{"compound": "MgPZr3", "space_group": "Pm-3m", "method": "HSE06", "energy of formation [eV/atom]": -0.4}
{"compound": "B2MgRh2", "space_group": "I4/mmm", "method": "r2SCAN+rVV10", "density of states within about 0.2 eV of the Fermi level [states/eV per atom]": 0.130}